Calculations on Ba2SrGe6 (No. 71) with DFT-HSE06 yield a mean density of states in a window of roughly ±0.4 eV centred on EF of 0.257 states/eV per atom.
With MACE-MPA-0 (machine-learned potential), we obtain for an In atom occupying a Ge lattice site (In_Ge) in KGeCl3 (No. 11) (1 of 6 replaced) a substitution energy of 0.11 eV.
Calculations on the neutral P vacancy (V_P) in ScPt5P (No. 123) (28-atom simulation cell) with DFT-r2SCAN yield a mean density of states in a window of roughly ±0.4 eV centred on EF of 0.453 states/eV per atom.
Calculations on In substituting for Si in Mg2SiO4 (P-3m1) (1 in 6) with AM05 yield a net spin magnetic moment per cell of 0.992 μ_B and a largest on-site spin moment of 0.155 μ_B.